Calculated properties

[DFT (LDA)] wurtzite GaN carrying Be on the cation sublattice at 4.17% site occupancy and O on the anion sublattice at 4.17% site occupancy, relaxed lattice parameters and positions (zero stress), one Ga46Be2N46O2 SQS, no configurational averaging (remark: not checked against measurements): static k value perpendicular to the c-axis at fixed strain = 10.09, static dielectric constant along c at fixed strain = 10.80
[DFT-PBEsol] hexagonal wurtzite GaN having Ca on 6.25% of its cation sites and compensating vacancies on 2.08% of its N sites, relaxed lattice parameters and positions (zero stress), one Ga45Ca3N47 SQS, no configurational averaging (remark: not checked against measurements): static k value perpendicular to the c-axis at fixed strain = 10.81, static dielectric constant along c at fixed strain = 12.11
[DFT (r2SCAN)] lanthanum-doped wurtzite AlN (25% of cation sites) with dopants filling consecutive basal planes in turn, Al36La12N48 periodic cell, no epitaxial constraint, relaxed lattice (remark: the cell is held, and may deform if free): static k value perpendicular to the c-axis at fixed strain = 14.36, static dielectric constant along c at fixed strain = 13.92
[DFT-PBEsol] wurtzite AlN, (0001) film at +2% biaxial strain (remark: not checked against measurements): static k value perpendicular to the c-axis at fixed strain = 8.61, static dielectric constant along c at fixed strain = 10.27